DFT results

compound	symmetry	case	functional	remark	result	observed
D022 VNi3	I4/mmm	at 16 GPa	DFT (LDA)	-	DOS near E_F (about ±0.2 eV) 0.602 states/eV per atom; mean Fermi speed 2.971 10⁵ m/s	-
MgO	Fm-3m, cubic	uniaxially strained by -1.5% along [111]	GW (G0W0 from PBE)	-	calculated energy gap 6.87 eV	unstrained MgO (Fm-3m): band gap = 7.77 eV
BaPbSr2Hf4O12	I4/mmm, tetragonal	-	PBE0@PBE	-	calculated minimum direct band gap 5.868 eV	-
CsGeI3	R3m	-1% biaxial strain in the (11-20) plane	optB86b-vdW	-	m_h* (harmonic average over directions) 0.141 m₀	-
SnHgSeTe	R3m, rhombohedral	-	rVV10	-	lowest zone-centre optic mode frequency (negative when imaginary) 57.39 cm-1	-
CaGa4O7	C2/c, monoclinic	-3% strain along the [001] axis, no transverse cell relaxation	HSE06@PBE	-	calculated minimum direct band gap 4.207 eV	-
SbNbCl4I4	Pmmm, orthorhombic	-	SCAN	doubtful: the cells may differ in a second way, such as a distortion that only some of them made, so their differences needn't come from the stated change	DOS near E_F (about ±0.4 eV) 0.254 states/eV per atom	-
PtSe2	-	sheet	DFT-PBEsol	-	mean nearest-neighbour (NN) spacing 2.500 Å; vertical distance between the top and bottom atoms 2.598 Å; lattice parameter a 3.699 Å; mean bond length between the Se site and its 3 nearest neighbours 2.500 Å	-
TiTaC2	C2/m, monoclinic	+2.25% strain along the [001] axis, no transverse cell relaxation	TPSS	-	calculated energy gap 0.00 eV	-
BaSrTi2O6	P4mm, tetragonal	uniaxially strained by -1.6% along [110]	DFT-PBEsol	doubtful	m_h* (harmonic average over directions) 1.179 m₀	-
InGaAl2O6	R3	-	MACE-MPA-0+D3(BJ) (machine-learned potential)	-	cell volume per atom 9.9 Å³ per atom	-
MoNbSe4	P-6m2, hexagonal	ε_biax = -1.6% in the (0001) plane	PBE+D3(BJ)	-	lattice parameter a 3.296 Å; c 12.67 Å; density 7.030 g/cm³; mean nearest-neighbour (NN) spacing 2.551 Å; shortest Se–X distance (X in the first shell) 2.530 Å; longest Se bond length in the first coordination shell 2.571 Å	-
CaMgHfGe2	Cmmm, orthorhombic	ε_biax = -2% in the (001) plane	DFT-r2SCAN	-	DOS near E_F (about ±0.2 eV) 0.232 states/eV per atom	-
CdZn3S2Se2	R3m, rhombohedral	ε_biax = -1.2% in the (11-20) plane	MACE-MPA-0 (machine-learned potential)	-	elastic strain energy 2.241 meV/atom; mean in-plane stress σ_∥ (positive = tensile) -1.281 GPa	-
HfZrO4	P21/c	-	SevenNet-l3i5+D3(BJ) (machine-learned potential)	-	Debye temperature (elastic) 503.0 K	-
La2Co3	Cmce, orthorhombic	uniaxially strained by +1% along [100]	DFT-PBE	-	total magnetic moment per atom 0.38 Bohr magnetons per atom	-